First-principles data

Crystal & Space group & Functional & E_form [eV/atom] \\
\hline
RbBa₂TlI₆ & R3 & r²SCAN+D4 & -1.91 \\